r2SCAN + T-matrix and Boltzmann transport run on beta-SiC, Mo at the Si position (Mo_Si), charge-neutral, N↑ − N↓ = 2 (remark: this method missed its lab check; leaves out scattering by the defect's spin or reorientation; may not be converged in the phonon mesh) finished: lattice contribution to the thermal conductivity at 300 K with 1 × 10¹⁷ defects per cm³ = 500 W/m-K, phononic thermal conductivity at 300 K with 1 × 10¹⁸ defects per cubic centimeter = 474 W/m-K, κ_L at 300 K with 1 × 10¹⁹ defects/cm³ = 386 W/m-K, lattice thermal conductivity (LTC) with 1 × 10^20 defects/cm^3 at T = 300 K = 220 W/m-K